crystal	symmetry	system	functional	result
fluorite-type CoSi2	Fm-3m	(110) surface, 9.4 Å film	DFT-PBEsol	mean distance to the closest neighbouring atom 2.285 Å; slab thickness between the outermost nuclei 7.517 Å; shortest nearest-neighbor distance 2.282 Å
In₂NP	P3m1, trigonal	(11-20) slab, 3.9 Å film	DFT-PBE	mean distance to the closest neighbouring atom 2.178 Å; slab thickness between the outermost nuclei 3.024 Å; shortest nearest-neighbor distance 2.068 Å
GaP	-	(110)-oriented film, about 10 Å thick, with Sb for the outermost P	DFT-PBEsol	mean distance to the closest neighbouring atom 2.370 Å; thickness d from the bottommost to the topmost atom 8.877 Å; substituent–host nearest-neighbor distance in the film 2.541 Å
MnPdGe	P-62m	(10-10) surface, 16.2 Å film	DFT-PBEsol	mean distance to the closest neighbouring atom 2.537 Å; slab thickness between the outermost nuclei 14.44 Å; shortest nearest-neighbor distance 2.425 Å
NiScSi	Pnma, orthorhombic	(010) slab, 4.0 Å film	DFT-PBE	mean distance to the closest neighbouring atom 2.384 Å; slab thickness between the outermost nuclei 1.938 Å; shortest nearest-neighbor distance 2.304 Å
wurtzite BN	-	(10-10) slab, 4.4 Å film	DFT-r2SCAN	mean distance to the closest neighbouring atom 1.417 Å; slab thickness between the outermost nuclei 3.441 Å; shortest nearest-neighbor distance 1.417 Å
VW₃	Cmmm, orthorhombic	(010) slab, 8.9 Å film	DFT-r2SCAN	mean distance to the closest neighbouring atom 2.644 Å; slab thickness between the outermost nuclei 6.576 Å; shortest nearest-neighbor distance 2.623 Å
Mg₃SSeTe	P3m1, trigonal	(11-20) slab, 4.2 Å film	DFT-PBEsol	mean distance to the closest neighbouring atom 2.472 Å; slab thickness between the outermost nuclei 3.078 Å; shortest nearest-neighbor distance 2.364 Å
GeN₂Zn	R3m, rhombohedral	(11-20) slab, 4.8 Å film	DFT-PBE	mean distance to the closest neighbouring atom 1.852 Å; slab thickness between the outermost nuclei 3.651 Å; shortest nearest-neighbor distance 1.775 Å
N₂NaTa	R-3m, rhombohedral	(11-20) slab, 9.3 Å film	DFT-r2SCAN	mean distance to the closest neighbouring atom 2.082 Å; slab thickness between the outermost nuclei 8.212 Å; shortest nearest-neighbor distance 1.918 Å
MnP	Pnma, orthorhombic	(001) slab, 8.7 Å film	DFT-PBEsol	mean distance to the closest neighbouring atom 2.255 Å; slab thickness between the outermost nuclei 7.963 Å; shortest nearest-neighbor distance 2.234 Å
SSeZr	C2/m, monoclinic	two-dimensional (2D) nanosheet, 1 layer	r²SCAN+D3(BJ)	mean distance to the closest neighbouring atom 2.607 Å; thickness d from the bottommost to the topmost atom 3.213 Å; lattice parameter along the a axis 3.736 Å; unit-cell edge length b 6.463 Å
Ta₃Ti	Cmmm, orthorhombic	(010) slab, 4.7 Å film	DFT-PBE	mean distance to the closest neighbouring atom 2.680 Å; slab thickness between the outermost nuclei 2.155 Å; shortest nearest-neighbor distance 2.646 Å
CdCl₂	P-4m2, tetragonal	two-dimensional (2D) nanosheet, 5 layers	r²SCAN+D3(BJ)	mean distance to the closest neighbouring atom 2.481 Å
LaNi2Ge2	I4/mmm	(100) surface, 4.2 Å film	DFT-PBEsol	mean distance to the closest neighbouring atom 2.402 Å; slab thickness between the outermost nuclei 2.585 Å; shortest nearest-neighbor distance 2.343 Å
HgMgSeTe	R3m, rhombohedral	(11-20) slab, 8.9 Å film	DFT-r2SCAN	mean distance to the closest neighbouring atom 2.630 Å; slab thickness between the outermost nuclei 7.691 Å; shortest nearest-neighbor distance 2.521 Å
PdSn₄	Ccce, orthorhombic	(001) slab, 12.8 Å film	DFT-PBEsol	mean distance to the closest neighbouring atom 2.697 Å; slab thickness between the outermost nuclei 11.53 Å; shortest nearest-neighbor distance 2.633 Å
BP	R-3m, rhombohedral	(11-20) slab, 8.1 Å film	DFT-PBE	mean distance to the closest neighbouring atom 1.818 Å; slab thickness between the outermost nuclei 6.783 Å; shortest nearest-neighbor distance 1.657 Å
Cs₂CuNbSe₄	Fddd, orthorhombic	(100) slab, 7.2 Å film	DFT-PBEsol	mean distance to the closest neighbouring atom 2.650 Å; slab thickness between the outermost nuclei 6.128 Å; shortest nearest-neighbor distance 2.276 Å
L12 Pd₃Sn	-	(111) slab, 9.3 Å film	DFT-PBE	mean distance to the closest neighbouring atom 2.818 Å; slab thickness between the outermost nuclei 6.977 Å; shortest nearest-neighbor distance 2.800 Å
CHf₂N	Pmmn, orthorhombic	(010) slab, 6.8 Å film	DFT-PBEsol	mean distance to the closest neighbouring atom 2.217 Å; slab thickness between the outermost nuclei 4.638 Å; shortest nearest-neighbor distance 2.148 Å
CuSnO2	P4mm	sheet, 3 layers	rev-vdW-DF2	mean distance to the closest neighbouring atom 2.021 Å; thickness d from the bottommost to the topmost atom 10.50 Å; average spacing between neighboring layers 4.472 Å
alpha-SiZr	-	(010) slab, 7.6 Å film	DFT-PBE	mean distance to the closest neighbouring atom 2.557 Å; slab thickness between the outermost nuclei 5.813 Å; shortest nearest-neighbor distance 2.407 Å
ordered GeSe₀.₅S₀.₅	-	two-dimensional (2D) nanosheet	DFT-PBEsol	mean distance to the closest neighbouring atom 2.434 Å; thickness d from the bottommost to the topmost atom 2.633 Å; lattice parameter along the a axis 5.585 Å; unit-cell edge length b 5.590 Å; mean separation ⟨d⟩ between selenium and its 3 closest neighbors 2.615 Å; mean separation ⟨d⟩ between sulfur and its 3 closest neighbors 2.464 Å